| formula | space group | theory | electronic density of states near the Fermi level (within about 0.2 eV) [states/eV per atom] |
|---|---|---|---|
| TiBaSe3 | Pm-3m | WC | 0.381 |
| Mo2NbS4 | C2/m | PBEsol+SOC | 0.442 |